Simulation summary

compound  symmetry  system  theory  result
Rb4ClBr3  Pm-3m  -1.2% axial strain in the [110] direction  GGA-PBEsol  strain energy 0.243 meV atom⁻¹; σ_uniaxial (tensile > 0) -0.166 GPa
layered lithium cobalt oxide  R-3m  +1.2% axial strain in the [1-100] direction  SCAN+rVV10  strain energy 1.201 meV atom⁻¹; σ_uniaxial (tensile > 0) 4.628 GPa
wurtzite magnesium selenide  P63mc  +2.4% (10-10) biaxial strain, out-of-plane dimension fixed  WC  strain energy 9.322 meV atom⁻¹; average in-plane normal stress (+ tensile, − compressive) 2.285 GPa
CsClF6  R-3  +1.6% (0001) biaxial strain, out-of-plane dimension fixed  optB88-vdW  strain energy 0.291 meV atom⁻¹; average in-plane normal stress (+ tensile, − compressive) 0.694 GPa
HfScYMgO6  R3  (0001) plane strained biaxially by -2.4%  MACE-MPA-0+D3(BJ) (machine-learned potential)  strain energy 14.49 meV atom⁻¹; average in-plane normal stress (+ tensile, − compressive) -8.127 GPa
AlIr2ZrY  I-4m2  -1.2% axial strain in the [001] direction  PET-OMat-S (machine-learned potential)  strain energy 1.001 meV atom⁻¹; σ_uniaxial (tensile > 0) -1.345 GPa
ScInAlN3  P3m1  -0.75% uniaxial strain along [1-100]  PET-MAD-S 1.6 (machine-learned potential)  strain energy 0.661 meV atom⁻¹; σ_uniaxial (tensile > 0) -2.641 GPa
Cu2SrO2  I41/amd  -1% axial strain in the [001] direction  GGA-PBEsol  strain energy 0.644 meV atom⁻¹; σ_uniaxial (tensile > 0) -1.436 GPa
MgTe  F-43m  +0.8% biaxial strain in the (001) plane  optB88-vdW  strain energy 0.517 meV atom⁻¹; average in-plane normal stress (+ tensile, − compressive) 0.275 GPa
Cd3MgSSe3  R3m  (0001) plane strained biaxially by -1%  PET-OMat-S (machine-learned potential)  strain energy 1.406 meV atom⁻¹; average in-plane normal stress (+ tensile, − compressive) -0.821 GPa
orthorhombic NiGe  Pnma  -2% biaxial strain in the (001) plane  MACE-MPA-0 (machine-learned potential)  strain energy 6.354 meV atom⁻¹; average in-plane normal stress (+ tensile, − compressive) -3.777 GPa
ScLuB2O6  R-3  +0.5% axial strain in the [0001] direction  PET-OMat-S (machine-learned potential)  strain energy 0.113 meV atom⁻¹; σ_uniaxial (tensile > 0) 0.680 GPa
LaCeIr2Ga6  Amm2  +2% biaxial strain in the (001) plane  MACE-MPA-0 (machine-learned potential)  strain energy 2.999 meV atom⁻¹; average in-plane normal stress (+ tensile, − compressive) 1.139 GPa
Ca2HgF6  Immm  -1.2% biaxial strain in the (001) plane  LDA  strain energy 1.877 meV atom⁻¹; average in-plane normal stress (+ tensile, − compressive) -1.939 GPa
Tl2ICl  Amm2  -1% biaxial strain in the (001) plane  rVV10  strain energy 1.043 meV atom⁻¹; average in-plane normal stress (+ tensile, − compressive) -0.471 GPa
Mg4CsPAs2  P4/mmm  (100) plane strained biaxially by +1%  r²SCAN  strain energy 1.180 meV atom⁻¹; average in-plane normal stress (+ tensile, − compressive) 0.704 GPa